Calculated properties

## WMoIrAg, film, in (001) orientation,, approximately 10 Å thick, indexed in the ordered unit cell, with Ta on the outermost Mo sites
DFT (LDA) results
density of states N(E) averaged over approximately E_F ± 0.2 eV: 0.684 states/eV per atom

## V7Ru (space group I4/mmm), (100) surface plane, slab thickness = 6.3 Å
DFT-PBEsol results
density of states N(E) averaged over approximately E_F ± 0.2 eV: 1.335 states/eV per atom

## VNi2Al (space group P4/mmm)
SG4 results
density of states N(E) averaged over approximately E_F ± 0.2 eV: 0.934 states/eV per atom
avg. Fermi velocity v_F: 3.205 10⁵ m/s

## HfPtPdCu (space group I-4m2), (100) surface plane, slab thickness = 4.0 Å
hybrid DFT (HSE06) results
density of states N(E) averaged over approximately E_F ± 0.2 eV: 0.604 states/eV per atom

## Ta2Nb (space group I4/mmm), (100) surface plane, slab thickness = 9.8 Å
vdW-DF-cx results
density of states N(E) averaged over approximately E_F ± 0.2 eV: 0.851 states/eV per atom

## Ni4Si (space group I4/m)
DFT-PBEsol results
density of states N(E) averaged over approximately E_F ± 0.2 eV: 1.106 states/eV per atom

## ScZr4In5 (space group P4/mmm)
DFT-PBEsol results
density of states N(E) averaged over approximately E_F ± 0.2 eV: 0.763 states/eV per atom
shear modulus (VRH average): 49.04 GPa
VRH Young's modulus: 126.0 GPa
elastic modulus C11: 154.5 GPa
elastic modulus C12: 59.18 GPa
elastic modulus C13: 79.01 GPa

## Pt3AuZn4 (space group P4/mmm), (110) surface, 6.0 Å film
r2SCAN+SOC results
remark: doubtful
density of states N(E) averaged over approximately E_F ± 0.2 eV: 0.391 states/eV per atom

## Nb3C2 (space group R-3c), (0001) surface, 12.5 Å film
DFT (r2SCAN) results
density of states N(E) averaged over approximately E_F ± 0.2 eV: 0.485 states/eV per atom

## YbPb3 (space group Pm-3m), (111) surface plane, slab thickness = 11.1 Å
DFT-PBEsol results
remark: doubtful
density of states N(E) averaged over approximately E_F ± 0.2 eV: 0.754 states/eV per atom

## TaNbIn (space group I4mm), (100) surface plane, slab thickness = 5.2 Å
N12 results
density of states N(E) averaged over approximately E_F ± 0.2 eV: 1.028 states/eV per atom

## Zr3NbPd2 (space group P4/mmm)
DFT (r2SCAN) results
density of states N(E) averaged over approximately E_F ± 0.2 eV: 1.071 states/eV per atom